At the revPBE+D3(BJ) level, AlGa5N6 in Cm (remark: doubtful: it includes the strain energy of another functional's geometry) shows a ΔEf of -0.7 eV per atom. At the GGA-PBEsol level, Nb4CN3 in Pmm2 (at a pressure of 12 GPa) shows an electronic density of states near the Fermi level (within about 0.2 eV) of 0.369 states/eV per atom.